Within PBE+D3(BJ), a neutral Se-on-Te antisite (SeTe) in Ga4TeSe2S (space group P3m1, trigonal) (32-atom cell, from the pure elements) is found to have a formation enthalpy of -0.74 eV.